According to DFT-HSE06, an As substitutional on Al (As<sub>Al</sub>) in AlN (charge -1, spin 1/2, about Cs symmetry, nucleus: Al with 4 N at 1.87 to 1.88 Å, 3.2 Å from the atom with the most spin, mean of 2 alike) (remark: this charge is never the stable one; the isotropic part lacks core polarization) has an a<sub>iso</sub>(²⁷Al) of 5.26 MHz and a b(²⁷Al) = (A<sub>∥</sub> − A<sub>iso</sub>)/2 of 0.59 MHz.
At the DFT-HSE06 level, an O vacancy (V<sub>O</sub>) in alpha-Al<sub>2</sub>O<sub>3</sub> (space group R-3c) (charge +1, spin 1/2, about C2 symmetry, nucleus: Al with 5 O at 1.79 to 1.96 Å, 2.94 Å from the atom with the most spin, mean of 2 alike) (remark: the isotropic part lacks core polarization) shows an a<sub>iso</sub>(²⁷Al) of 30.1 MHz and a b(²⁷Al) = (A<sub>∥</sub> − A<sub>iso</sub>)/2 of 5.82 MHz.